{"formula": "SrMgCo2Ge2", "sg": "P-3m1", "xc": "DFT (r2SCAN)", "shear modulus [GPa]": 51.9, "Young's modulus [GPa]": 124, "Poisson ratio": 0.20, "density [g/cm³]": 5.64, "hydrostatic bulk modulus [GPa]": 68.1, "universal anisotropy index": 0.73}
{"formula": "Tl2SiSeS2", "sg": "P-1", "xc": "r2SCAN+rVV10", "elastic constant (C24) [GPa]": -8.9, "elastic constant (C25) [GPa]": -2.2, "elastic constant (C26) [GPa]": -0.2, "elastic constant (C34) [GPa]": 7.4, "elastic constant (C35) [GPa]": -4.0, "elastic constant (C36) [GPa]": -3.5}
{"formula": "YMg5In6", "sg": "Immm", "xc": "DFT (r2SCAN)", "colour CIELAB (L*)": 88, "colour CIELAB (a*)": 0.00, "colour CIELAB (b*)": -1, "colour CIELAB (C*)": 1}
{"formula": "HfNb2C2", "sg": "Immm", "xc": "DFT (r2SCAN)", "states at the Fermi level [per eV per atom]": 0.27}
{"formula": "V2MoMn", "sg": "P4/mmm", "xc": "DFT (r2SCAN)", "volume [Å³/atom]": 13.9}
{"formula": "SrLa2Se3", "sg": "P-3m1", "xc": "r2SCAN+rVV10", "unscreened plasma energy of free electrons [eV]": 2.92, "least unscreened plasma energy over polarisations [eV]": 1.52, "lowest plasmon [eV]": 1.79, "width of clear window above plasmon [eV]": 0.00, "sunlight absorbed by an opaque piece [%]": 57, "daylight through a 10 nm film [%]": 73}
{"formula": "Ag2Ga2TeSe3", "sg": "C2", "xc": "r2SCAN+rVV10 shifted to the HSE06 gap", "calculated onset above band gap [eV]": 0.16, "onset of direct absorption at 10 per μm [eV]": 2.64, "direct absorption at 589 nm [per μm]": 5.1, "efficiency of an ideal solar cell 0.5 μm thick by direct absorption [%]": 28.8}
{"formula": "Co4RhIr", "sg": "Immm", "xc": "DFT (r2SCAN)", "energy of formation [eV/atom]": 0.03}
{"formula": "Sc4Co3Pt", "sg": "R-3m", "xc": "DFT (r2SCAN)", "mean Bader charge (Sc) [e]": 1.50, "mean Bader charge (Co) [e]": -1.27, "mean Bader charge (Pt) [e]": -2.19}
{"formula": "K2BaZn2S4", "sg": "C2/m", "xc": "hybrid DFT (HSE06)", "calculated least direct gap [eV]": 3.17, "calculated band gap with spin-orbit coupling [eV]": 3.11}
{"formula": "KBeGaCl4", "sg": "P2_1/m", "xc": "r2SCAN+rVV10", "nearest neighbours (Be–Cl) [Å]": 2.01, "nearest neighbours (Ga–Cl) [Å]": 2.86, "nearest neighbours (K–Cl) [Å]": 3.05}
{"formula": "C11H23Cl2NSi2Ti", "sg": "P-1", "xc": "r2SCAN+rVV10", "electron mass (at 2° from a) [m_e]": 38}
{"formula": "Tl2CeAcSe4", "sg": "P2/m", "xc": "r2SCAN+rVV10", "energy above hull [meV/atom]": 21, "cohesive energy [eV/atom]": 4.56, "density [g/cm³]": 6.99, "formation energy with spin-orbit coupling [eV/atom]": -1.563}
{"formula": "XeF3", "sg": "P2_1/c", "xc": "r2SCAN+rVV10", "electron density of states mass [m_e]": 3.4, "effective density of conduction states at 300 K [per cm³]": 1.6e+20, "distance to the next conduction band [eV]": 0.00, "hole mass [m_e]": 13, "hole density of states mass [m_e]": 17, "effective density of valence states at 300 K [per cm³]": 1.8e+21}
{"formula": "Sr5Mn5O13", "sg": "P4/m", "xc": "hybrid DFT (HSE06)", "calculated band gap [eV]": 2.02}
{"formula": "Zn4Al", "sg": "I4/m", "xc": "DFT (r2SCAN)", "permittivity at 633 nm (ε1)": -31, "permittivity at 633 nm (ε2)": 4.4}